First-principles data

Crystal, Symmetry, Case, Functional, Result
VRu3B8, Pmm2, -, DFT-r2SCAN, volume 8.8 Å³ per atom
V3Al2, I4/mmm, -, DFT-r2SCAN, largest atomic moment 1.97 μB; magnetisation 0.00 T; size of the spin polarisation at Fermi level 0.0 %; lead of parallel spins over the best other order -48.4 meV per magnetic atom
NiAsP7, C2/m, temperature: 300, r²SCAN+rVV10, "lattice thermal conductivity in its best direction at 300 K by the Boltzmann equation in r2SCAN 46.52 W/(m K); lattice thermal conductivity in r2SCAN with dispersion forces at 300 K in the worst direction 8.56 W/(m K); ratio of the lattice thermal conductivity in r2SCAN with dispersion forces at 300 K in the best direction to that in the worst 5.4; mean lattice thermal conductivity with one isotope of each element at 300 K by the Boltzmann equation in r2SCAN 23.13 W/(m K); mean width of the phonons, as a share of their frequency, in r2SCAN with dispersion forces at 300 K 0.5 %; share of the lattice thermal conductivity that is tunnelling between modes at 300 K by the Boltzmann equation in r2SCAN 1 %"
Li2Zn2Se3, R-3m, "temperature: 300, bands: hse06, carriers: holes, doping: 19", phonons at Γ and the response to a field (r²SCAN+rVV10), "static permittivity, as AMSET was given it 9.7; polar phonon's effective energy 25 meV"
La2Cl3, I4/mmm, -, r²SCAN+rVV10, energy of formation -2.19 eV per atom
Li2Cd2Zn, P4/m, -, DFT-r2SCAN, volume 17.0 Å³ per atom
KMgI3, P63/m, -, r²SCAN+rVV10, energy of formation -1.37 eV per atom
Ni5PdGaTe2, I4mm, -, isotropic Eliashberg theory in PBEsol, superconducting temperature by isotropic Eliashberg theory 0.0 K